Simulation summary

* KDyO2 (space group R-3m): r2SCAN meta-GGA (remark: 4f moments left out) magnetic moment per atom 0.0 μB/atom
* Na2WO4 (space group Fd-3m, #227): r2SCAN meta-GGA magnetic moment per atom 0.0 μB/atom
* Cu15Ge4 (space group I-43d): GGA-PBEsol magnetic moment per atom 0.0 μB/atom
* Au5Hg8 (space group I-43m, #217): r2SCAN meta-GGA magnetic moment per atom 0.0 μB/atom
* CoSi31B16P16 (space group C2, #5): r²SCANh (remark: the magnetic order is undecided) magnetic moment per atom 0.0 μB/atom
* LaAu4Zn6 (space group P-6m2, #187): r2SCAN meta-GGA magnetic moment per atom 0.0 μB/atom
* Cu2AgSn (space group P63/mmc, #194): r2SCAN meta-GGA magnetic moment per atom 0.0 μB/atom
* Mg6Sn2Ge (space group P-3m1): r2SCAN meta-GGA magnetic moment per atom 0.0 μB/atom
* Ag24OS7F8 (space group R3, #146): r2SCAN meta-GGA magnetic moment per atom 0.0 μB/atom
* Bi16ZnNi7O48 (space group C2/m, #12): r²SCAN+U (remark: the magnetic order is undecided) magnetic moment per atom 0.0 μB/atom
* Ti6Co7Ga16 (space group I4/mmm): r2SCAN meta-GGA magnetic moment per atom 0.1 μB/atom
* Lu2O2S (space group P-3m1, #164): HSE06 hybrid DFT magnetic moment per atom 0.0 μB/atom
* ScRuIn (space group I4mm, #107): r2SCAN meta-GGA magnetic moment per atom 0.0 μB/atom
* Sc5Co (space group C2/m, #12): r2SCAN meta-GGA magnetic moment per atom 0.1 μB/atom
* K2Pt(CN)6 (space group P-31m, #162): r²SCAN+rVV10 magnetic moment per atom 0.0 μB/atom
* Sr6Ca7 (space group R-3m): r2SCAN meta-GGA magnetic moment per atom 0.0 μB/atom
* Rh2S3 (space group Pbcn): r2SCAN meta-GGA magnetic moment per atom 0.0 μB/atom
* Zn3Al2S6 (space group R3, #146): HSE06 hybrid DFT magnetic moment per atom 0.0 μB/atom
* Nb18Ga11Sn (space group C2, #5): r2SCAN meta-GGA magnetic moment per atom 0.0 μB/atom
* CuTl2As (space group R3m, #160): r2SCAN meta-GGA magnetic moment per atom 0.0 μB/atom
* MnAu (space group P4/mmm, #123): r2SCAN meta-GGA magnetic moment per atom 0.0 μB/atom
* GaGeS3 (space group P-31m, #162): r²SCAN+rVV10 magnetic moment per atom 0.0 μB/atom
* HgCd4Se5 (space group P3m1): r²SCAN+rVV10 magnetic moment per atom 0.0 μB/atom
* HfAu (space group P4/nmm): GGA-PBEsol magnetic moment per atom 0.0 μB/atom
* low-temperature Ru2Ge3: DFT-LDA magnetic moment per atom 0.0 μB/atom
* BaSnO3 (space group R-3, #148): r2SCAN meta-GGA magnetic moment per atom 0.0 μB/atom
* ZrGaGe (space group Cmcm, #63): r2SCAN meta-GGA magnetic moment per atom 0.0 μB/atom
* Sc8CoZn2 (space group C2/m, #12): r2SCAN meta-GGA (remark: the magnetic order is undecided) magnetic moment per atom 0.0 μB/atom
* BaCu2Zn3 (space group P6/mmm, #191): r²SCAN+rVV10 magnetic moment per atom 0.0 μB/atom
* Bi8RuSb3S16Br4 (space group C2/m, #12): r²SCAN+rVV10 magnetic moment per atom 0.0 μB/atom
* Tb4PdZn3 (space group P4/mmm, #123): r2SCAN meta-GGA (remark: 4f moments left out) magnetic moment per atom 0.0 μB/atom
* Hf4NbC5 (space group I4/mmm, #139): r2SCAN meta-GGA magnetic moment per atom 0.0 μB/atom